Computed values

La/V co-substituted anatase TiO2 with 1 La and 1 V on the Ti sublattice per 8 f.u., lowest-energy ordering found, mechanically free, monoclinic Cm, ideal anatase axes chosen so that a ≤ b | r2SCAN+rVV10 (remark: this method missed its lab check; functionals give different space groups; the cell is polar, so this may be a frozen ferroelectric's response) | a-axis soft-mode frequency 243 cm⁻¹ | soft-mode frequency (E ∥ b) 45 cm⁻¹ | frequency of the soft mode polarized along c 217 cm⁻¹ | soft-mode fraction of the ionic dielectric constant along a 0.14 | fraction of the b-axis ionic permittivity due to the soft mode 0.28 | c-axis soft-mode contribution normalized to the c-axis ionic dielectric constant 0.18